With r2SCAN+rVV10//rev-vdW-DF2, we obtain for solid Zn(C7H9N)2(C5H9OS)2 (C7H9N has SMILES Cc1cncc(C)c1, C5H9OS has SMILES CC(C)(C)C(=O)[S-]) (molecular crystal, space group P-1, 2 formula units per primitive cell, an ordered model of a disordered crystal) (remark: the same calculation in rev-vdW-DF2 missed its lab check on differences between like compounds) a static sublimation energy (no vibrations) of 197.7 kJ/mol and a sublimation enthalpy at 298 K (estimated as the static energy minus 2RT) of 192.7 kJ/mol.

Calculations on the surface reaction CH₂NC(ads) + O(ads) → CHNC(ads) + OH(ads) on Ni(111) with optB88-vdW//rev-vdW-DF2 (remark: the same calculation in rev-vdW-DF2 missed its lab check) yield an activation barrier from the separately adsorbed reactants of 1.63 eV.

With ωB97M-V//ωB97X-D3(BJ), we obtain for gaseous Ru(allyl)Br(CO) (name: (allyl)bromo(carbonyl)ruthenium) (remark: not checked against measurements) a vertical ionization energy of 8.47 eV, an adiabatic ionization energy of 8.13 eV, a vertical electron affinity of 0.82 eV, an adiabatic electron affinity of 1.82 eV and an anion vertical detachment energy of 2.88 eV.

Calculations on interstitial H near the interface of amorphous HfO2 on amorphous In2O3 (0.9 Å into the amorphous HfO2 from interface 2, bonded to 1 O at charge +1, bonded to 2 In at charge -1) with TASK (remark: one site in one model; shallow levels aren't counted) yield a stable charge across the gap of amorphous In2O3 of 1 e.

Calculations on the gas-phase dissociative ionization e⁻ + SiCl2(NiPr2) → SiCl2 + NiPr2⁺ (rearranged) + 2 e⁻ with r2SCAN-D4//ωB97X-D3(BJ) (remark: not checked against measurements) yield a thermochemical threshold energy at 0 K of 7.48 eV.

With r2SCAN-D4//ωB97X-D3(BJ), we obtain for the reactant complex of the gas-phase reaction Hf(CH3)2Cp2 + Si(OH)(CH3)(OSiH3)2 → Hf(OSi(CH3)(OSiH3)2)(CH3)2Cp + CpH (singlet; second reactant: a molecular model of a silanol beside a methyl; surface modeled: a low-k organosilicate) (remark: not checked against measurements) an enthalpy at 298 K relative to the separated reactants of -25.0 kJ/mol.

Calculations on cyclo[CH(SiCl₂)CHCHCHCH](ads) → C5H5(ads) + SiCl₂(ads) over Si-terminated NiSi₂ (111) with optB88-vdW//rev-vdW-DF2 (remark: not checked against measurements) yield a reaction energy (each species adsorbed separately) of 0.67 eV.

Calculations on the reaction O-H* + MoCl5 → O-MoCl4* + HCl at a full inhibitor layer of (3-aminopropyl)triethoxysilane (bound by APTES + H* → SiC7H18NO2* + C2H6O; 1.4 per nm²), less one molecule per cell, on amorphous SiO2 with 4.1 OH per nm² (1.45 nm² cell, gas at 10 Pa) with transition-state theory on optB88-vdW//r2SCAN+rVV10 (remark: not checked against measurements; an unconfirmed saddle; one patch of a glass that a learned potential made; the separated products may be too high; the slab has a lower form; with estimated vibrations) yield a log10 of the net rate per site in s⁻¹, ignoring competing reactions (250 °C) of 3.0, a log10 of the net rate per site in s⁻¹, ignoring competing reactions (400 °C) of 2.9 and a log10 of the net rate per site in s⁻¹, ignoring competing reactions (550 °C) of 2.2.

Calculations on the reaction O-H* + MoO2Cl2 → O-MoO2Cl* + HCl at a full inhibitor layer of 3-hexyne (bound by hexyne + H* → C6H11*; 2.7 per nm²), less one molecule per cell, on amorphous TiO₂ with 4.1 OH/nm² (1.46 nm² supercell, gas pressure 10 Pa) with transition-state theory on optB88-vdW//r2SCAN+rVV10 (remark: not checked against measurements; one patch of a glass that a learned potential made; the separated products may be too high; with estimated vibrations) yield a Arrhenius activation energy of desorption of the gaseous product (400 °C) of 0.44 eV and a log10 of the rate constant of desorption of the gaseous product in s⁻¹ (400 °C) of 11.7.

With r2SCAN, we obtain for chlorine incorporated in place of oxygen in an amorphous oxide of In, Ga and Zn in the atomic ratio 1:3:6 (charge +1, as a chloride ion, with Cl bonded to Ga at 2.26 Å, Ga at 2.32 Å, Zn at 2.48 Å) (remark: a learned potential made the glass) a highest harmonic wavenumber of the defect's atoms, with the host held of 326 cm-1 and a Bader charge of that Cl of -0.63 e.

Calculations on a Hᵢ-Hᵢ pair in hafnium zirconate in Pc, no. 7 (polar orthorhombic phase, Hf and Zr in alternate (001) planes, charge -1, spin 1/2, about C1 symmetry, nucleus: H with 1 H at 0.82 Å, 2 Zr at 2.10 to 2.53 Å and 1 Hf at 2.31 Å, part of the defect, 2.1 Å from the atom with the most spin) with PBEsol on HSE06 geometries (remark: this charge is never the stable one) yield an isotropic ¹H hyperfine coupling a of 140 MHz, an axial ¹H hyperfine coupling b (A∥ = a + 2b) of 8.12 MHz and a net spin on the atom (in its Voronoi cell) of 0.144 electrons.

With r2SCAN+rVV10, we obtain for Pca21-phase ZrO₂ doped with 3.12% Al and 3.12% Y (cation-site basis) and containing 1.56% compensating O vacancies (O-site basis) (stress-free, single Zr₃₀AlYO₆₃ special quasirandom structure, collective polarization reversal through the nonpolar tetragonal intermediate) (remark: not checked against measurements) a switching barrier of 21.8 meV per formula unit, an energy of the reversed state relative to the start, with the dopants left in place of 10.5 meV per formula unit and a spontaneous polarization (half the charge switched along c) of 43.9 μC/cm².

Calculations on an O atom (bonded to 1 In, 2 Ga and 1 Zn; 3.06 Å from the defect) at interstitial H (charge -1; as a hydroxyl; nearest metals Zn at 2.3 Å, Zn at 2.4 Å, Ga at 2.7 Å, Zn at 2.7 Å and Ga at 2.7 Å) in a-In–Ga–Zn–O with cation ratio In:Ga:Zn = 2:2:1 with r2SCAN (remark: not checked against measurements; a learned potential made the glass; the structure isn't a minimum in HSE06; metals trap two of the electrons, and in HSE06 such forms are almost never as stable as charge +1; without the cell's charged background, about 0.2 eV higher per unit of positive charge; with the core hole its sign may differ) yield an initial-state O 1s binding-energy shift (relative to its element's mean in the defect-free film) of -0.18 eV and an initial-state O 1s binding-energy shift (relative to the same atom without the defect) of -0.21 eV.

Calculations on gaseous TiCl4(CO)⁺ (doublet, cation of: carbonyltetrachlorotitanium) with ωB97X-D3(BJ) yield a shortest Ti-Cl distance (center to ligand) of 2.112 Å, a longest Ti-Cl distance (center to ligand) of 2.303 Å, a Ti-C distance of 2.295 Å, a smallest C-Ti-Cl angle of 82 degrees, a largest C-Ti-Cl angle of 150 degrees and a smallest Cl-Ti-Cl angle of 68 degrees.

Calculations on the reaction RuCp2 → Ru(C5H5)* + C5H5* (dissociative adsorption) on Pt(111), with a quarter layer of O in fcc hollows (2×2) (1.07 nm² supercell) with transition-state theory on rev-vdW-DF2//r2SCAN+rVV10 (remark: r2SCAN+rVV10 missed its lab check on barriers; a lower path may exist; its electronic state is in doubt) yield a log10 of the rate constant of crossing the barrier in s⁻¹ (from the adsorbed state, 100 °C) of 4.1, a log10 of the rate constant of crossing the barrier in s⁻¹ (from the adsorbed state, 200 °C) of 5.8, a log10 of the rate constant of crossing the barrier in s⁻¹ (from the adsorbed state, 300 °C) of 7.0 and a log10 of the rate constant of crossing the barrier in s⁻¹ (from the adsorbed state, 400 °C) of 7.8.

Calculations on an O atom (bonded to 2 Ga and 1 Zn; 2.93 Å from the defect) at interstitial H (charge -1; as H on metal; nearest metals Ga at 1.6 Å, Ga at 2.5 Å, Zn at 2.8 Å, Zn at 2.9 Å and Zn at 3.4 Å) in a-In–Ga–Zn–O with cation ratio In:Ga:Zn = 1:3:2 with r2SCAN (remark: such values missed their lab check; a learned potential made the glass; usually not the lowest form at this charge; includes a lasting rearrangement of the glass) yield a quadrupole coupling C_Q of ¹⁷O of 6.06 MHz and a field-gradient asymmetry η of 0.24.

With r2SCAN, we obtain for the Al-substituted (112)[1-10] STGB (Mo site) of C11b MoSi₂ (1.22 at/nm² of solute) a shortest Al-Si distance of 2.61 Å and an expansion normal to the boundary, relative to the clean one of 0.06 Å.

Calculations on Zn-substituted NbSi₂(10-12) (Si-terminated, one Si → Zn, site depth 4.1 Å) with RPBE on rescaled rev-vdW-DF2 geometries (remark: the same calculation in rev-vdW-DF2 missed its lab check on pure metals) yield a substitution energy (Zn taken from solid Zn, Si returned to solid Si) of 1.16 eV.

With HSE06 on r2SCAN geometries, we obtain for the I2 stacking fault on (0001) in zinc monoxide in P6₃mc, no. 186 (biaxially compressed by 2% in the plane) a step in an electron's potential energy across the fault (going towards the cation face) of -0.114 eV.

Calculations on the gas-phase dissociation BCl(PH3)⁻ (rearranged) → BCl⁻ + PH3 with ωB97M-V//ωB97X-D3(BJ) (remark: not checked against measurements) yield a dissociation energy at 0 K of 3.13 eV.

Calculations on P21/c HfO₂ co-doped with 3.12% La and 3.12% Al on the cation sublattice, charge-compensated by vacancies on 1.56% of O sites (fully relaxed, single Hf₃₀LaAlO₆₃ SQS) with HSE06 on r2SCAN+rVV10 geometries (remark: not checked against measurements) yield an energy relative to the polar Pca21 phase of -53.4 meV per formula unit.

With PW6B95-D3(BJ)//ωB97X-D3(BJ), we obtain for the gas-phase reaction Ru(C2H5)Cp(CO)2 + SiH(OSiH3)3 → Ru(Si(OSiH3)3)Cp(CO)2 + C2H6 (second reactant: a molecular model of a hydride; surface modeled: silica) (remark: not checked against measurements; part of the path wasn't followed, so the barrier may be higher; a far lower saddle may exist) an activation enthalpy at 298 K (from separated reactants, singlet path) of 115.8 kJ/mol.

With HSE06 on r2SCAN geometries, we obtain for a Ga atom (bonded to 4 O and 1 H; to 5 O without the defect; 1.70 Å from the defect) at an O vacancy holding one H (charge -1; as H on metal; the missing O was bonded to 2 In and 2 Ga; nearest metals Ga at 2.0 Å, In at 2.1 Å, In at 2.2 Å, Ga at 2.2 Å and In at 3.5 Å) in a-In–Ga–Zn–O with cation ratio In:Ga:Zn = 3:2:1 (remark: such values missed their lab check; a learned potential made the glass; metals trap two of the electrons, and in HSE06 such forms are almost never as stable as charge +1) a quadrupole coupling C_Q of ⁷¹Ga of -9.9 MHz.

Calculations on Cl-atom loss on electron ionization of gaseous HfCl(OH) (products: Hf(OH)⁺ + Cl + 2 e⁻) with ωB97M-V//ωB97X-D3(BJ) (remark: not checked against measurements; the spin-orbit correction may lower a closed shell slightly too much; spin-contaminated) yield a thermochemical threshold energy at 0 K of 11.62 eV.